We ran r2SCAN+U shifted to the HSE06 gap on orthorhombic DyMn2O5 (space group Pbam) and found that its refractive index n_a at 589 nm is 2.25, its refractive index along the b axis at 589 nm is 2.39 and its refractive index for 589 nm light polarised parallel to the c-axis is 2.43.

When In3TeSe3 (space group R-3) is calculated with r2SCAN+rVV10, the K_0 is 32 GPa.

We ran r2SCAN+rVV10 on C8H32Mg2N2O24 (space group P-1) and found that its hole effective mass at 2° from the a axis is 9.2 m_0 and its effective mass of holes at 12° to the b-axis is 32 m_0.

When monoclinic Ba2Sn4Bi5 (space group C2/m) is calculated with r2SCAN+rVV10, the Im ε_inter at ħω = 0.5 eV is 87, the Im ε_inter at ħω = 0.75 eV is 64, the Im ε_inter at ħω = 1 eV is 49, the Im ε_inter at ħω = 1.25 eV is 36, the Im ε_inter at ħω = 1.5 eV is 29 and the Im ε_inter at ħω = 2 eV is 21.

We ran r2SCAN+U on monoclinic YbMnF5 (space group C2/c) and found that its average volume of ytterbium atoms by Bader partitioning is 12.4 Å³, its average volume of manganese atoms by Bader partitioning is 9.8 Å³ and its average volume of fluorine atoms by Bader partitioning is 16.2 Å³.

We ran r2SCAN+rVV10 on monoclinic C8H9F8N4NiP (space group C2/c) and found that its density of states effective mass for electrons is 9.1 m_0, its 300 K effective density of conduction-band states N_C is 6.8e+20 cm^-3, its energy difference from the first conduction band to the next with the same spin is 0.00 eV, its m_h is 26 m_0, its m_h* (DOS) is 13 m_0 and its effective valence band density of states (300 K) is 1.2e+21 cm^-3.

When Y2Rh2Zn (space group Immm) is calculated with r²SCAN, the colour parameter L* is 74, the redness (a*) is 3, the colour coordinate b* is 0.00 and the CIELAB chroma C* is 3.

We ran r²SCAN on orthorhombic Zr2Cr3Fe (space group Amm2) and found that its heat of formation is 0.08 eV per atom.

We ran r2SCAN+U on V2O3 (space group Iba2) and found that its average volume of vanadium atoms by Bader partitioning is 8.2 Å³ and its average volume of oxygen atoms by Bader partitioning is 11.9 Å³.

We ran r2SCAN+U on Cs2NaUCl6 (space group Fm-3m) and found that its Bader partial charge averaged over Cs sites is 0.90 e, its Bader partial charge averaged over Na sites is 0.88 e, its Bader partial charge averaged over U sites is 2.11 e and its Bader partial charge averaged over Cl sites is -0.80 e.

We ran r2SCAN+U on tetragonal Rb4NpPu3O12 (space group I4/mmm) and found that its average volume of rubidium atoms by Bader partitioning is 22.0 Å³, its average volume of neptunium atoms by Bader partitioning is 13.9 Å³, its average volume of plutonium atoms by Bader partitioning is 15.2 Å³ and its average volume of oxygen atoms by Bader partitioning is 14.4 Å³.

When rhombohedral YIn(BO3)2 (space group R-3) is calculated with r²SCAN, the 15 component of the elastic stiffness tensor in Voigt notation is -12.3 GPa.

When monoclinic Ba2IrAu (space group P21/m) is calculated with r²SCAN, the heat of formation is -0.52 eV per atom.

When Y2CrVO8 (space group F222) is calculated with r2SCAN+U, the Y 4d orbital occupancy per atom is 1.1, the normalized first moment of the occupied Y 4d projected density of states about the VBM is -4.58 eV, the Cr 3d orbital occupancy per atom is 3.9, the normalized first moment of the occupied Cr 3d projected density of states about the VBM is -4.95 eV, the V 3d orbital occupancy per atom is 2.9 and the normalized first moment of the occupied V 3d projected density of states about the VBM is -5.01 eV.

When La2Pt3CuZn4 (space group P-4m2) is calculated with r²SCAN, the reflectivity at 450 nm is 46 %, the reflectivity at 550 nm is 52 %, the reflectivity at 633 nm is 64 % and the reflectivity at 650 nm is 65 %.

We ran HSE06 on EuTi(BO3)2 (space group R-3) and found that its calculated direct gap E_g^dir is 0.94 eV.

When orthorhombic K3Ag2O4 (space group Cmcm) is calculated with r²SCAN, the m_e*[100] is 2.4 m_0 and the effective mass of electrons along the crystallographic c axis is 2.8 m_0.

We ran r2SCAN shifted to the HSE06 gap on orthorhombic CaZnOS (space group Cmc21) and found that its refractive index n_a at 589 nm is 2.19, its refractive index along the b axis at 589 nm is 2.09 and its refractive index for 589 nm light polarised parallel to the c-axis is 2.07.

When orthorhombic Te2Se (space group Pnnm) is calculated with r2SCAN+rVV10, the closest Te–Te contact distance is 2.75 Å and the nearest-neighbour Te–Se distance is 2.84 Å.

We ran r²SCAN on La2Pt4GeAs3 (space group P-4m2) and found that its mean interband ε″ (800–2500 nm) is 25.

When orthorhombic CaLaFeO4 (space group C2221) is calculated with r2SCAN+U, the heat of formation is -2.91 eV per atom.

When orthorhombic Y2PdPt (space group Pmn21) is calculated with r²SCAN, the colour parameter L* is 73, the redness (a*) is 2, the colour coordinate b* is 0.00 and the CIELAB chroma C* is 2.

When monoclinic C12H6MnN2O4 (space group C2/c) is calculated with r2SCAN+rVV10, the distance to the convex hull is 219 meV/atom, the cohesive energy per atom is 5.60 eV per atom and the D_calc is 1.70 g/cm3.

When CuMg9O10 (space group C2/m) is calculated with r2SCAN shifted to the HSE06 gap, the direct optical absorption onset E_onset at 1 μm⁻¹ is 4.28 eV, the calculated offset of the absorption onset above the band gap is 1.12 eV, the direct optical absorption onset E_onset at 10 μm⁻¹ is 5.65 eV, the direct optical absorption coefficient α at λ = 589 nm is 0.00 per μm and the ideal PCE at 0.5 μm absorber thickness (direct transitions only) is 0.2 %.